DFT results

amorphous InGaZnO4 cooled from the melt at 3 K/ps, In atom (bonded to 5 O; 3.87 Å from the defect) at interstitial H (charge +1; as a hydroxyl; nearest metals Zn at 2.3 Å, In at 2.7 Å, In at 2.7 Å, In at 2.8 Å and Zn at 3.0 Å)
functional: HSE06 on r2SCAN geometries
remark: such values missed their lab check, which had only other elements; a learned potential made the glass
quadrupole coupling C_Q of ¹¹⁵In: -341 MHz